First-principles data

vdW-DF2 run on Hg3Sb2AsP3 (space group P31m, trigonal) finished: formation energy from the elements = 0.05 eV per atom
PET-OMAD-S (machine-learned potential) run on In5AlSb6 (space group Pmm2, orthorhombic) finished: formation energy from the elements = -0.08 eV per atom
DFT (PBEsol) run on YScAgIn (space group F-43m, cubic) finished: formation energy from the elements = -0.43 eV per atom
DFT (LDA) run on BaSrTiSeS3 (space group P21, monoclinic) (remark: doubtful: it includes the strain energy of another functional's geometry) finished: formation energy from the elements = -1.98 eV per atom
PET-OMat-S (machine-learned potential) run on Sr4Sn2Si3Ge (space group Cm, monoclinic) finished: formation energy from the elements = -0.48 eV per atom
optB86b-vdW run on IrNi2MgB (space group P4/mmm, tetragonal) finished: formation energy from the elements = -0.32 eV per atom
DFT (LDA) run on KLiO (space group I4/mmm, tetragonal) (remark: doubtful: it includes the strain energy of another functional's geometry) finished: formation energy from the elements = -1.59 eV per atom
r²SCAN+SOC run on Pb5S4Se (space group I4/mmm, tetragonal) (remark: doubtful: it includes the strain energy of another functional's geometry) finished: formation energy from the elements = -0.56 eV per atom
SevenNet-0 (machine-learned potential) run on CsSrCO3F (space group P-6m2, hexagonal) finished: formation energy from the elements = -2.45 eV per atom
DFT (r2SCAN) run on Nb2WC2 (space group R3m, rhombohedral) finished: formation energy from the elements = -0.47 eV per atom
RPA@r²SCAN run on Zr2Ti3Al (space group R-3m, rhombohedral) finished: formation energy from the elements = -0.08 eV per atom
DFT (PBEsol) run on LuCr2Si2 (space group I4/mmm, tetragonal) finished: formation energy from the elements = -0.48 eV per atom
DFT (r2SCAN) run on Ba2ZrTaO6 (space group Fm-3m, cubic) finished: formation energy from the elements = -3.38 eV per atom
DFT (PBEsol) run on Ag2CuAl (space group P4mm, tetragonal) finished: formation energy from the elements = -0.09 eV per atom
r²SCAN+SOC run on MoNb2Al9 (space group Fmmm) finished: formation energy from the elements = -0.42 eV per atom
hybrid DFT (HSE06) run on Ag2CdSiSSe3 (space group Cm) (remark: doubtful: it includes the strain energy of another functional's geometry) finished: formation energy from the elements = -0.49 eV per atom